Calculated properties

YInGaN3 in C2/m by HSE06@PBE → calculated minimum direct energy gap 1.854 eV
In2GaSe3, isolated sheet, -1% uniaxial strain along the shortest lattice vector by WC → calculated minimum direct energy gap 1.824 eV
ScAuZr2O6 in I-42m by DFT-r2SCAN → calculated minimum direct energy gap 1.238 eV
K2TaNbO6 in P4/mmm, +2.4% uniaxial strain along [001], other dimensions held by DFT-PBEsol → calculated minimum direct energy gap 1.798 eV